DFT results

SbS (P2_1/c) | r²SCAN+rVV10 | shear elastic modulus: 6 GPa | tensile modulus: 15 GPa
Ta16HfAl7O48 (Fmmm) | DFT (r2SCAN) | shear elastic modulus: 124 GPa | tensile modulus: 320 GPa
Ti5As3 (Pnma) | r²SCAN+rVV10 | shear elastic modulus: 62 GPa | tensile modulus: 164 GPa
ThGeO4 (I41/a) | r²SCAN+rVV10 | shear elastic modulus: 72 GPa | tensile modulus: 193 GPa
InAsO3 (R3m) | DFT (r2SCAN) | shear elastic modulus: 25 GPa | tensile modulus: 69 GPa
SrZrP2 (R-3m) | r²SCAN+rVV10 | shear elastic modulus: 56 GPa | tensile modulus: 137 GPa
HoB (R-3m) | r²SCAN+D4 | shear elastic modulus: 43 GPa | tensile modulus: 110 GPa
ScZn2Ge (P4/mmm) | DFT (r2SCAN) | shear elastic modulus: 63 GPa | tensile modulus: 153 GPa
2H-MoS2 | r²SCAN+rVV10 | shear elastic modulus: 40 GPa | tensile modulus: 97 GPa [lab value: Young's modulus 200 GPa (bulk, approximate)]
SnLaO (P4/nmm) | r²SCAN+rVV10 | shear elastic modulus: 35 GPa | tensile modulus: 90 GPa
AgPt5Si (P4/mmm) | DFT (r2SCAN) | shear elastic modulus: 62 GPa | tensile modulus: 169 GPa
Zn3Cu (P3m1) | DFT (r2SCAN) | shear elastic modulus: 56 GPa | tensile modulus: 144 GPa
ReW2Ti (Immm) | DFT (r2SCAN) | shear elastic modulus: 132 GPa | tensile modulus: 342 GPa
Sb2SiTe4 (R3m) | r²SCAN+rVV10 | shear elastic modulus: 23 GPa | tensile modulus: 55 GPa
Sc10Ge3Sb3 (Amm2) | DFT (r2SCAN) | shear elastic modulus: 59 GPa | tensile modulus: 143 GPa
Sn3RuMn2 (Cmmm) | DFT (r2SCAN) | shear elastic modulus: 59 GPa | tensile modulus: 147 GPa
CrLaAsO (P4/nmm) | DFT (r2SCAN) | shear elastic modulus: 36 GPa | tensile modulus: 95 GPa
AgCu4Sm (F-43m) | DFT (r2SCAN) | shear elastic modulus: 39 GPa | tensile modulus: 106 GPa
TaMo2B2 (Cmmm) | DFT (r2SCAN) | shear elastic modulus: 201 GPa | tensile modulus: 495 GPa
Nb9O25As (C2) | r²SCAN+rVV10 | shear elastic modulus: 75 GPa | tensile modulus: 195 GPa
Rb4SiTe4 (P4_2/nmc) | r²SCAN+rVV10 | shear elastic modulus: 6 GPa | tensile modulus: 16 GPa
PbMg8 (I4/mmm) | DFT (r2SCAN) | shear elastic modulus: 20 GPa | tensile modulus: 52 GPa
τ7-Al3Fe2Si3 | DFT (r2SCAN) | shear elastic modulus: 100 GPa | tensile modulus: 248 GPa
Ra3Ru2O7 (I4/mmm) | DFT (r2SCAN) | shear elastic modulus: 58 GPa | tensile modulus: 149 GPa